Calculated properties

According to DFT-r2SCAN, NaMg2Si3O8(OH) [P-1] has a theoretical density of 3.04 g/cc, an energy above the convex hull of competing phases of 14 meV atom⁻¹ and a cohesive energy Ec of 5.68 eV/atom.

At the DFT-r2SCAN level, Zr5S2 [C2/c] shows a theoretical density of 6.28 g/cc, an energy above the convex hull of competing phases of 58 meV atom⁻¹, a cohesive energy Ec of 5.91 eV/atom and a Fermi-level density of states of 0.57 per eV per atom.

At the r²SCAN+rVV10 level, Cu2ZnSnSe2S2 [Fmm2] shows a theoretical density of 5.24 g/cc, an energy above the convex hull of competing phases of 23 meV atom⁻¹ and a cohesive energy Ec of 3.61 eV/atom.

At the r²SCAN+rVV10 level, GaSeCl [Pnnm] shows a theoretical density of 4.07 g/cc, an energy above the convex hull of competing phases of -44 meV atom⁻¹ and a cohesive energy Ec of 3.39 eV/atom. In the lab, GaSeCl (phase not stated) shows a density of 3.54 g/cm³.